Computed values

compound  method  minimum distance across the interface d_min [Å]  dipole potential step across the interface [eV]
orthorhombic NiGe (011)/hexagonal CdS (101̄0)  r2SCAN+rVV10  2.33  -0.204